According to WC, Cr1 Mo1 O12 W2 (space group Pmm2) (remark: doubtful) has an electron band mass of 0.73 m₀.

At the PW91 level, KAgCu6O4 (space group R-3m) shows an electron band mass of 4.07 m₀.

At the DFT-LDA level, Mo1 O6 W1 (space group Pmn2_1) shows an electron band mass of 0.73 m₀.

At the DFT (PBE) level, Hf2 O8 Si1 Sn1 (space group I-4m2) shows an electron band mass of 0.55 m₀.

According to LAK, Al1 As1 Ga2 Sb2 (space group Imm2) (remark: doubtful) has an electron band mass of 0.08 m₀.

At the DFT (PBE) level, Hf1 O4 Sn1 (space group P2_12_12) shows an electron band mass of 0.37 m₀.

According to r2SCAN meta-GGA, Ag3 Cu1 O1 S1 (space group R3m) has an electron band mass of 0.51 m₀.

At the PBE+D3(BJ) level, Bi2 Cl2 S1 Se1 (space group Pmc2_1) shows an electron band mass of 0.41 m₀.